Relaxed structures from a DFT study of CH3 adsorbed on Si-terminated PtSi(011) (axes b < a < c) precovered with 15.8 Si per nm²

They can include metastable forms and reference structures, such as a clean host or a free molecule. Learned potentials proposed many of the starting structures, and made any amorphous part.

A slab (CH3Pt48Si73), relaxed in rev-vdW-DF2 with the first 48 atoms held:
125
Lattice="13.2958 0 0 -5.9615 11.8844 0 0 0 27.5" pbc="T T F"
Si 6.135 1.099 6
Si 12.101 1.52 6
Si 1.321 4.07 6
Si 7.286 4.491 6
Si -3.494 7.041 6
Si 2.472 7.462 6
Si 4.988 10.012 6
Si -2.342 10.433 6
Pt 3.877 0.831 6.859
Pt 8.06 2.352 6.859
Pt -0.938 3.802 6.859
Pt 3.245 5.323 6.859
Pt 7.544 6.773 6.859
Pt -1.569 8.294 6.859
Pt 2.729 9.744 6.859
Pt 6.912 11.265 6.859
Pt 10.164 0.376 7.21
Pt 1.167 1.826 7.21
Pt 5.35 3.347 7.21
Pt 9.648 4.797 7.21
Pt 0.535 6.318 7.21
Pt 4.834 7.768 7.21
Pt -4.279 9.289 7.21
Pt 0.019 10.739 7.21
Si 7.906 0.108 8.069
Si 10.422 2.658 8.069
Si 3.091 3.079 8.069
Si 5.607 5.629 8.069
Si -1.723 6.051 8.069
Si 0.793 8.601 8.069
Si 6.758 9.022 8.069
Si -4.021 11.572 8.069
Si 4.608 0.151 9.099
Si 7.124 2.701 9.099
Si -0.206 3.122 9.099
Si 2.31 5.672 9.099
Si 8.275 6.093 9.099
Si -2.505 8.643 9.099
Si 3.461 9.065 9.099
Si 5.977 11.615 9.099
Pt 0.567 0.984 9.958
Pt 4.866 2.433 9.958
Pt 9.049 3.955 9.958
Pt 0.051 5.405 9.958
Pt 4.234 6.926 9.958
Pt 8.533 8.376 9.958
Pt -0.58 9.897 9.958
Pt 3.719 11.347 9.958
Pt 6.964 0.462 10.303
Pt 11.162 1.956 10.282
Pt 2.11 3.397 10.277
Pt 6.33 4.917 10.301
Pt -2.68 6.38 10.332
Pt 1.507 7.892 10.336
Pt -3.303 10.874 10.274
Pt 5.822 9.381 10.37
Si 2.901 1.287 11.097
Si -1.917 4.249 11.101
Si 4.064 4.639 11.079
Si 6.559 7.218 11.064
Si 1.769 10.2 11.097
Si 8.912 1.69 11.153
Si -0.746 7.633 11.187
Si 7.742 10.637 11.246
Si -0.329 1.264 12.236
Si 5.606 1.725 12.244
Si 3.293 7.159 12.228
Si 9.268 7.609 12.162
Si -1.517 10.227 12.195
Si 4.446 10.521 12.196
Si 8.127 4.206 12.255
Si 0.712 4.68 12.251
Pt 10.675 0.875 12.957
Pt -3.887 9.859 12.963
Pt 0.489 11.474 13.043
Pt 1.576 2.611 13.089
Pt 3.597 0.439 13.226
Pt 7.245 6.348 13.168
Pt 0.951 6.873 13.19
Pt 5.247 8.451 13.184
Pt 2.505 9.296 13.239
Pt -1.246 3.413 13.271
Pt 3.221 4.958 13.315
Pt 9.993 5.608 13.306
Pt -1.703 8.085 13.413
Pt 8.159 1.978 13.45
Pt 6.014 3.703 13.621
Pt 6.831 10.961 13.663
Si 7.592 8.643 14.107
Si 3.831 2.715 14.164
Si -1.031 5.74 14.172
Si 5.062 6.13 14.24
Si 0.272 9.283 14.207
Si 2.799 11.601 14.168
Si 9.903 3.366 14.347
Si 1.368 0.491 14.406
Si -0.267 11.879 15.345
Si 11.312 0.182 15.35
Si -3.214 9.333 15.412
Si 8.866 6.162 15.463
Si 12.084 2.383 15.623
Si 1.127 2.703 15.635
Si 1.461 6.471 15.641
Si 4.667 8.392 15.644
Si 6.789 4.997 15.718
Si -2.6 11.565 15.7
Si 6.194 2.459 15.809
Si 2.321 8.727 15.772
Si 3.137 4.894 15.916
Si 8.426 1.743 16.121
Si -1.261 8.3 16.062
Si 6.402 9.952 16.107
Si 8.232 8.336 16.442
Si -0.752 6.042 16.468
Si 3.294 11.405 16.482
Si 3.866 2.707 16.559
Si 4.988 6.265 16.7
Si 0.421 9.908 16.655
Si 10.203 3.182 16.771
Si 2.198 1.136 17.21
Si 10.376 5.462 17.213
C 9.896 6.045 18.942
H -3.248 7.13 19.039
H 8.833 5.826 19.125
H 10.499 5.532 19.704

A slab (CH3Pt48Si73), relaxed in rev-vdW-DF2 with the first 48 atoms held:
125
Lattice="13.2958 0 0 -5.9615 11.8844 0 0 0 27.5" pbc="T T F"
Si 6.135 1.099 6
Si 12.101 1.52 6
Si 1.321 4.07 6
Si 7.286 4.491 6
Si -3.494 7.041 6
Si 2.472 7.462 6
Si 4.988 10.012 6
Si -2.342 10.433 6
Pt 3.877 0.831 6.859
Pt 8.06 2.352 6.859
Pt -0.938 3.802 6.859
Pt 3.245 5.323 6.859
Pt 7.544 6.773 6.859
Pt -1.569 8.294 6.859
Pt 2.729 9.744 6.859
Pt 6.912 11.265 6.859
Pt 10.164 0.376 7.21
Pt 1.167 1.826 7.21
Pt 5.35 3.347 7.21
Pt 9.648 4.797 7.21
Pt 0.535 6.318 7.21
Pt 4.834 7.768 7.21
Pt -4.279 9.289 7.21
Pt 0.019 10.739 7.21
Si 7.906 0.108 8.069
Si 10.422 2.658 8.069
Si 3.091 3.079 8.069
Si 5.607 5.629 8.069
Si -1.723 6.051 8.069
Si 0.793 8.601 8.069
Si 6.758 9.022 8.069
Si -4.021 11.572 8.069
Si 4.608 0.151 9.099
Si 7.124 2.701 9.099
Si -0.206 3.122 9.099
Si 2.31 5.672 9.099
Si 8.275 6.093 9.099
Si -2.505 8.643 9.099
Si 3.461 9.065 9.099
Si 5.977 11.615 9.099
Pt 0.567 0.984 9.958
Pt 4.866 2.433 9.958
Pt 9.049 3.955 9.958
Pt 0.051 5.405 9.958
Pt 4.234 6.926 9.958
Pt 8.533 8.376 9.958
Pt -0.58 9.897 9.958
Pt 3.719 11.347 9.958
Pt 6.963 0.461 10.319
Pt 11.153 1.959 10.278
Pt 2.135 3.426 10.324
Pt 6.337 4.931 10.258
Pt 1.511 7.907 10.283
Pt -3.294 10.873 10.26
Pt -2.666 6.386 10.36
Pt 5.816 9.367 10.363
Si 2.894 1.29 11.066
Si -1.901 4.247 11.123
Si 6.588 7.213 11.098
Si 1.755 10.204 11.102
Si 8.891 1.71 11.197
Si 4.075 4.672 11.19
Si -0.755 7.661 11.22
Si 7.746 10.612 11.221
Si 5.564 1.656 12.195
Si 0.743 4.588 12.195
Si 3.278 7.199 12.208
Si 9.288 7.55 12.22
Si -1.489 10.197 12.218
Si 4.397 10.53 12.206
Si -0.333 1.213 12.269
Si 8.156 4.252 12.268
Pt 10.59 0.91 12.934
Pt 5.736 3.912 12.937
Pt 0.911 6.849 12.931
Pt -3.864 9.841 12.934
Pt 0.483 11.507 13.101
Pt 3.595 0.41 13.182
Pt 1.608 2.572 13.167
Pt 5.227 8.452 13.173
Pt 2.458 9.311 13.242
Pt -1.163 3.368 13.286
Pt 10.104 5.56 13.32
Pt 7.27 6.325 13.269
Pt 7.949 2.116 13.495
Pt 3.096 5.066 13.487
Pt -1.625 8.116 13.563
Pt 6.766 10.879 13.588
Si 3.869 2.728 14.043
Si 7.624 8.598 14.079
Si -0.896 5.733 14.175
Si 2.734 11.675 14.172
Si 1.396 0.256 14.285
Si 9.942 3.243 14.307
Si 5.037 6.229 14.276
Si 0.28 9.386 14.364
Si 11.268 0.243 15.342
Si 1.555 6.179 15.366
Si -2.954 9.369 15.432
Si 6.593 3.099 15.513
Si -1.112 2.39 15.632
Si 7.056 5.421 15.621
Si -2.252 11.6 15.631
Si 1.242 2.171 15.692
Si 2.303 8.445 15.653
Si 4.666 8.44 15.672
Si 0.142 11.69 15.653
Si 10.378 5.472 15.833
Si 3.372 4.892 16.119
Si 6.327 10.102 16.081
Si 8.461 1.868 16.179
Si -1.149 8.057 16.188
Si 4.339 2.721 16.312
Si 8.292 8.732 16.338
Si 3.2 11.5 16.475
Si -0.563 5.773 16.634
Si 5.13 6.365 16.744
Si 10.313 3.294 16.791
Si 0.591 9.595 16.812
Si 8.61 6.519 17.003
Si 2.815 1.179 17.299
C 8.57 6.127 18.847
H 8.664 5.045 19.014
H 7.622 6.478 19.28
H 9.399 6.636 19.363

A slab (CH3Pt48Si73), relaxed in rev-vdW-DF2 with the first 48 atoms held:
125
Lattice="13.2958 0 0 -5.9615 11.8844 0 0 0 27.5" pbc="T T F"
Si 6.135 1.099 6
Si 12.101 1.52 6
Si 1.321 4.07 6
Si 7.286 4.491 6
Si -3.494 7.041 6
Si 2.472 7.462 6
Si 4.988 10.012 6
Si -2.342 10.433 6
Pt 3.877 0.831 6.859
Pt 8.06 2.352 6.859
Pt -0.938 3.802 6.859
Pt 3.245 5.323 6.859
Pt 7.544 6.773 6.859
Pt -1.569 8.294 6.859
Pt 2.729 9.744 6.859
Pt 6.912 11.265 6.859
Pt 10.164 0.376 7.21
Pt 1.167 1.826 7.21
Pt 5.35 3.347 7.21
Pt 9.648 4.797 7.21
Pt 0.535 6.318 7.21
Pt 4.834 7.768 7.21
Pt -4.279 9.289 7.21
Pt 0.019 10.739 7.21
Si 7.906 0.108 8.069
Si 10.422 2.658 8.069
Si 3.091 3.079 8.069
Si 5.607 5.629 8.069
Si -1.723 6.051 8.069
Si 0.793 8.601 8.069
Si 6.758 9.022 8.069
Si -4.021 11.572 8.069
Si 4.608 0.151 9.099
Si 7.124 2.701 9.099
Si -0.206 3.122 9.099
Si 2.31 5.672 9.099
Si 8.275 6.093 9.099
Si -2.505 8.643 9.099
Si 3.461 9.065 9.099
Si 5.977 11.615 9.099
Pt 0.567 0.984 9.958
Pt 4.866 2.433 9.958
Pt 9.049 3.955 9.958
Pt 0.051 5.405 9.958
Pt 4.234 6.926 9.958
Pt 8.533 8.376 9.958
Pt -0.58 9.897 9.958
Pt 3.719 11.347 9.958
Pt 6.953 0.448 10.278
Pt 11.153 1.961 10.281
Pt 2.114 3.392 10.287
Pt 6.353 4.927 10.294
Pt -2.69 6.368 10.293
Pt 1.509 7.904 10.318
Pt -3.314 10.867 10.303
Pt 5.827 9.364 10.369
Si 2.905 1.28 11.127
Si 8.89 1.702 11.118
Si -1.911 4.249 11.132
Si 4.083 4.641 11.051
Si -0.755 7.644 11.127
Si 1.769 10.205 11.121
Si 6.583 7.209 11.156
Si 7.729 10.633 11.249
Si -0.387 1.262 12.207
Si 0.756 4.674 12.198
Si 3.292 7.177 12.207
Si 9.27 7.61 12.195
Si -1.559 10.253 12.188
Si 4.432 10.539 12.206
Si 5.6 1.806 12.271
Si 8.051 4.289 12.269
Pt 10.62 0.928 12.955
Pt -3.89 9.867 13.03
Pt 0.425 11.521 13.018
Pt 1.546 2.554 13.083
Pt 10.08 5.526 13.131
Pt 0.992 6.905 13.075
Pt 5.226 8.417 13.155
Pt 3.585 0.486 13.318
Pt -1.159 3.447 13.323
Pt 3.173 4.93 13.255
Pt -1.673 8.046 13.336
Pt 2.497 9.353 13.292
Pt 8.048 2.034 13.363
Pt 7.337 6.429 13.379
Pt 6.73 10.969 13.636
Pt 5.963 3.8 13.743
Si 9.909 3.287 14.25
Si -0.948 5.796 14.182
Si 4.993 6.127 14.225
Si 7.579 8.736 14.237
Si 0.216 9.343 14.18
Si 2.716 11.67 14.172
Si 1.312 0.429 14.338
Si 3.798 2.765 14.269
Si 5.682 0.039 15.329
Si 11.177 0.27 15.38
Si 0.929 2.971 15.478
Si 4.397 8.446 15.536
Si -3.412 9.432 15.502
Si 1.129 6.533 15.582
Si 11.932 2.472 15.733
Si 10.177 5.556 15.691
Si -2.586 11.579 15.727
Si 2.726 4.856 15.779
Si 8.077 6.612 15.805
Si 2.065 8.739 15.832
Si 6.082 2.478 15.855
Si -1.447 8.293 15.934
Si 8.37 1.94 16.013
Si 6.113 10.02 16.02
Si 6.394 5.008 16.051
Si 3.128 11.607 16.51
Si 4.502 6.335 16.65
Si 3.805 2.888 16.715
Si 0.188 9.947 16.652
Si 2.061 1.297 16.78
Si 10.047 3.461 16.801
Si -0.976 6.113 16.751
Si 8.021 8.764 16.793
H -5.545 11.841 18.074
C 1.158 0.729 18.333
H 0.632 1.578 18.794
H 1.868 0.306 19.059

A slab (CH3Pt48Si73), relaxed in rev-vdW-DF2 with the first 48 atoms held:
125
Lattice="13.2958 0 0 -5.9615 11.8844 0 0 0 27.5" pbc="T T F"
Si 6.135 1.099 6
Si 12.101 1.52 6
Si 1.321 4.07 6
Si 7.286 4.491 6
Si -3.494 7.041 6
Si 2.472 7.462 6
Si 4.988 10.012 6
Si -2.342 10.433 6
Pt 3.877 0.831 6.859
Pt 8.06 2.352 6.859
Pt -0.938 3.802 6.859
Pt 3.245 5.323 6.859
Pt 7.544 6.773 6.859
Pt -1.569 8.294 6.859
Pt 2.729 9.744 6.859
Pt 6.912 11.265 6.859
Pt 10.164 0.376 7.21
Pt 1.167 1.826 7.21
Pt 5.35 3.347 7.21
Pt 9.648 4.797 7.21
Pt 0.535 6.318 7.21
Pt 4.834 7.768 7.21
Pt -4.279 9.289 7.21
Pt 0.019 10.739 7.21
Si 7.906 0.108 8.069
Si 10.422 2.658 8.069
Si 3.091 3.079 8.069
Si 5.607 5.629 8.069
Si -1.723 6.051 8.069
Si 0.793 8.601 8.069
Si 6.758 9.022 8.069
Si -4.021 11.572 8.069
Si 4.608 0.151 9.099
Si 7.124 2.701 9.099
Si -0.206 3.122 9.099
Si 2.31 5.672 9.099
Si 8.275 6.093 9.099
Si -2.505 8.643 9.099
Si 3.461 9.065 9.099
Si 5.977 11.615 9.099
Pt 0.567 0.984 9.958
Pt 4.866 2.433 9.958
Pt 9.049 3.955 9.958
Pt 0.051 5.405 9.958
Pt 4.234 6.926 9.958
Pt 8.533 8.376 9.958
Pt -0.58 9.897 9.958
Pt 3.719 11.347 9.958
Pt 6.953 0.444 10.282
Pt 11.151 1.96 10.333
Pt 2.124 3.404 10.307
Pt 6.358 4.941 10.288
Pt -2.7 6.365 10.288
Pt 1.507 7.912 10.334
Pt 5.806 9.346 10.286
Pt -3.294 10.863 10.318
Si 2.893 1.289 11.146
Si 8.891 1.698 11.132
Si -1.92 4.262 11.143
Si 4.096 4.65 11.113
Si -0.755 7.631 11.107
Si 7.74 10.609 11.079
Si 6.603 7.21 11.163
Si 1.779 10.198 11.175
Si -0.385 1.3 12.24
Si 5.534 1.751 12.237
Si 0.715 4.675 12.243
Si 3.209 7.231 12.163
Si 9.274 7.623 12.236
Si -1.569 10.225 12.179
Si 4.398 10.62 12.223
Si 8.079 4.255 12.269
Pt 5.762 4.036 13.041
Pt 5.233 8.386 12.984
Pt 0.38 11.425 12.984
Pt 10.611 1.001 13.134
Pt 0.96 6.941 13.14
Pt -3.816 9.918 13.143
Pt 1.547 2.599 13.166
Pt 10.043 5.5 13.152
Pt 3.604 0.527 13.333
Pt 7.83 2 13.317
Pt -1.209 3.471 13.345
Pt 3.044 5.025 13.289
Pt -1.698 8.011 13.297
Pt 6.717 10.861 13.259
Pt 2.559 9.384 13.417
Pt 7.334 6.435 13.451
Si 3.867 2.845 14.14
Si 4.912 6.251 14.144
Si 1.269 0.27 14.166
Si 9.749 3.207 14.237
Si -0.996 5.79 14.217
Si 7.597 8.771 14.2
Si 0.195 9.313 14.216
Si 2.714 11.722 14.235
Si -0.367 11.85 15.349
Si 4.269 8.684 15.359
Si 0.958 2.071 15.648
Si 10.867 0.544 15.668
Si 7.247 1.635 15.72
Si 11.959 2.648 15.72
Si 10.183 5.544 15.726
Si 1.056 6.525 15.663
Si -3.497 9.774 15.665
Si 5.995 10.286 15.659
Si 2.948 5.165 15.828
Si 6.502 5.436 15.804
Si 3.29 0.062 15.898
Si 8.24 6.922 15.942
Si -1.615 8.375 15.852
Si 1.959 8.744 15.961
Si 3.9 3.098 16.474
Si 4.612 6.693 16.599
Si 2.77 11.858 16.635
Si 9.841 3.364 16.65
Si 0.042 9.923 16.664
Si -1.056 6.272 16.808
Si 7.819 9.112 16.796
Si 6.218 3.394 16.921
Si 2.419 1.591 17.483
C 6.623 3.606 18.756
H 7.697 3.785 18.904
H 6.055 4.449 19.178
H 6.34 2.69 19.298

A slab (CH3Pt48Si73), relaxed in rev-vdW-DF2 with the first 48 atoms held:
125
Lattice="13.2958 0 0 -5.9615 11.8844 0 0 0 27.5" pbc="T T F"
Si 6.135 1.099 6
Si 12.101 1.52 6
Si 1.321 4.07 6
Si 7.286 4.491 6
Si -3.494 7.041 6
Si 2.472 7.462 6
Si 4.988 10.012 6
Si -2.342 10.433 6
Pt 3.877 0.831 6.859
Pt 8.06 2.352 6.859
Pt -0.938 3.802 6.859
Pt 3.245 5.323 6.859
Pt 7.544 6.773 6.859
Pt -1.569 8.294 6.859
Pt 2.729 9.744 6.859
Pt 6.912 11.265 6.859
Pt 10.164 0.376 7.21
Pt 1.167 1.826 7.21
Pt 5.35 3.347 7.21
Pt 9.648 4.797 7.21
Pt 0.535 6.318 7.21
Pt 4.834 7.768 7.21
Pt -4.279 9.289 7.21
Pt 0.019 10.739 7.21
Si 7.906 0.108 8.069
Si 10.422 2.658 8.069
Si 3.091 3.079 8.069
Si 5.607 5.629 8.069
Si -1.723 6.051 8.069
Si 0.793 8.601 8.069
Si 6.758 9.022 8.069
Si -4.021 11.572 8.069
Si 4.608 0.151 9.099
Si 7.124 2.701 9.099
Si -0.206 3.122 9.099
Si 2.31 5.672 9.099
Si 8.275 6.093 9.099
Si -2.505 8.643 9.099
Si 3.461 9.065 9.099
Si 5.977 11.615 9.099
Pt 0.567 0.984 9.958
Pt 4.866 2.433 9.958
Pt 9.049 3.955 9.958
Pt 0.051 5.405 9.958
Pt 4.234 6.926 9.958
Pt 8.533 8.376 9.958
Pt -0.58 9.897 9.958
Pt 3.719 11.347 9.958
Pt 6.951 0.439 10.274
Pt 2.111 3.393 10.278
Pt 6.342 4.921 10.309
Pt -2.692 6.362 10.285
Pt 1.514 7.918 10.336
Pt 5.808 9.344 10.279
Pt -3.29 10.87 10.319
Pt 11.142 1.965 10.35
Si 8.879 1.696 11.127
Si 4.067 4.649 11.067
Si 6.6 7.199 11.147
Si -0.753 7.646 11.104
Si 7.741 10.609 11.08
Si 2.901 1.293 11.167
Si -1.907 4.26 11.158
Si 1.775 10.209 11.196
Si -0.409 1.29 12.197
Si 0.749 4.712 12.224
Si 3.239 7.219 12.174
Si 9.289 7.638 12.202
Si -1.547 10.275 12.195
Si 4.381 10.614 12.226
Si 5.559 1.803 12.267
Si 8.04 4.299 12.252
Pt 5.234 8.395 12.96
Pt 0.403 11.523 13.018
Pt 1.537 2.616 13.088
Pt 10.07 5.533 13.114
Pt 1.007 6.947 13.142
Pt -3.816 9.906 13.104
Pt 10.646 0.947 13.171
Pt 3.156 4.993 13.276
Pt -1.664 8.037 13.302
Pt 6.728 10.861 13.268
Pt 3.555 0.544 13.405
Pt 8.013 2.032 13.354
Pt -1.169 3.481 13.38
Pt 7.354 6.438 13.403
Pt 2.549 9.388 13.46
Pt 5.907 3.83 13.623
Si 1.215 0.292 14.187
Si 9.848 3.317 14.231
Si -0.961 5.816 14.2
Si 4.978 6.244 14.163
Si 7.599 8.757 14.165
Si 0.202 9.349 14.203
Si 3.722 2.836 14.293
Si 2.662 11.717 14.304
Si 5.548 0.154 15.287
Si 4.243 8.62 15.325
Si 0.745 2.266 15.415
Si -3.568 9.614 15.638
Si 10.867 0.331 15.675
Si 10.141 5.677 15.656
Si 1.033 6.52 15.667
Si 6.022 10.144 15.659
Si 11.769 2.48 15.763
Si 6.041 2.613 15.778
Si 2.934 5.152 15.805
Si -2.715 11.751 15.838
Si 6.432 5.175 15.89
Si 8.074 6.816 15.86
Si -1.595 8.398 15.864
Si 1.935 8.754 16.01
Si 8.285 2.06 16.056
Si 4.621 6.626 16.602
Si 0.012 10.052 16.63
Si 3.891 3.165 16.695
Si 2.815 11.723 16.693
Si 9.947 3.607 16.802
Si -1.095 6.285 16.82
Si 7.787 8.974 16.848
Si 2.282 1.586 17.076
H 0.765 0.306 18.565
C 1.501 1.11 18.723
H 0.989 1.975 19.168
H 2.27 0.75 19.422

A slab (Pt48Si73), relaxed in rev-vdW-DF2 with the first 48 atoms held:
121
Lattice="13.2958 0 0 -5.9615 11.8844 0 0 0 27.5" pbc="T T F"
Si 6.135 1.099 6
Si 12.101 1.52 6
Si 1.321 4.07 6
Si 7.286 4.491 6
Si -3.494 7.041 6
Si 2.472 7.462 6
Si 4.988 10.012 6
Si -2.342 10.433 6
Pt 3.877 0.831 6.859
Pt 8.06 2.352 6.859
Pt -0.938 3.802 6.859
Pt 3.245 5.323 6.859
Pt 7.544 6.773 6.859
Pt -1.569 8.294 6.859
Pt 2.729 9.744 6.859
Pt 6.912 11.265 6.859
Pt 10.164 0.376 7.21
Pt 1.167 1.826 7.21
Pt 5.35 3.347 7.21
Pt 9.648 4.797 7.21
Pt 0.535 6.318 7.21
Pt 4.834 7.768 7.21
Pt -4.279 9.289 7.21
Pt 0.019 10.739 7.21
Si 7.906 0.108 8.069
Si 10.422 2.658 8.069
Si 3.091 3.079 8.069
Si 5.607 5.629 8.069
Si -1.723 6.051 8.069
Si 0.793 8.601 8.069
Si 6.758 9.022 8.069
Si -4.021 11.572 8.069
Si 4.608 0.151 9.099
Si 7.124 2.701 9.099
Si -0.206 3.122 9.099
Si 2.31 5.672 9.099
Si 8.275 6.093 9.099
Si -2.505 8.643 9.099
Si 3.461 9.065 9.099
Si 5.977 11.615 9.099
Pt 0.567 0.984 9.958
Pt 4.866 2.433 9.958
Pt 9.049 3.955 9.958
Pt 0.051 5.405 9.958
Pt 4.234 6.926 9.958
Pt 8.533 8.376 9.958
Pt -0.58 9.897 9.958
Pt 3.719 11.347 9.958
Pt 6.962 0.462 10.32
Pt 11.155 1.959 10.282
Pt 2.137 3.431 10.33
Pt 6.335 4.928 10.254
Pt 1.513 7.905 10.285
Pt -3.291 10.875 10.255
Pt -2.664 6.389 10.354
Pt 5.81 9.37 10.35
Si 2.893 1.291 11.074
Si -1.903 4.25 11.121
Si 6.579 7.216 11.077
Si 1.751 10.203 11.101
Si 8.896 1.702 11.196
Si 4.074 4.671 11.201
Si -0.748 7.652 11.224
Si 7.749 10.608 11.207
Si 5.564 1.651 12.201
Si 0.746 4.595 12.212
Si 3.271 7.187 12.218
Si 9.293 7.556 12.214
Si -1.486 10.189 12.224
Si 4.39 10.532 12.208
Si -0.336 1.214 12.267
Si 8.16 4.237 12.261
Pt 10.585 0.908 12.947
Pt 5.735 3.911 12.94
Pt -3.865 9.85 12.928
Pt 0.898 6.853 12.951
Pt 0.485 11.498 13.108
Pt 3.599 0.401 13.187
Pt 1.608 2.57 13.173
Pt 7.275 6.311 13.218
Pt 5.223 8.447 13.156
Pt 2.457 9.306 13.239
Pt -1.169 3.361 13.275
Pt 10.111 5.553 13.284
Pt 7.954 2.109 13.489
Pt 3.096 5.071 13.506
Pt -1.643 8.109 13.561
Pt 6.762 10.877 13.551
Si 3.872 2.721 14.047
Si 7.608 8.589 14.024
Si -0.914 5.721 14.195
Si 2.734 11.67 14.185
Si 1.395 0.232 14.272
Si 9.938 3.25 14.298
Si 5.084 6.212 14.283
Si 0.281 9.355 14.355
Si 11.282 0.224 15.369
Si 1.604 6.165 15.42
Si 6.63 3.172 15.504
Si -2.955 9.315 15.479
Si -1.131 2.396 15.635
Si 7.221 5.488 15.64
Si 2.347 8.437 15.649
Si -2.28 11.577 15.645
Si 1.222 2.127 15.682
Si 4.715 8.46 15.673
Si 0.123 11.665 15.652
Si 10.179 5.558 15.835
Si 3.484 4.938 16.141
Si 6.411 10.091 16.059
Si 8.457 1.87 16.179
Si -1.128 8.005 16.193
Si 4.385 2.738 16.304
Si 8.269 8.548 16.266
Si 3.206 11.501 16.485
Si -0.552 5.7 16.585
Si 5.255 6.403 16.739
Si 10.284 3.339 16.758
Si 0.604 9.565 16.793
Si 2.837 1.218 17.301
Si 8.581 6.464 17.399
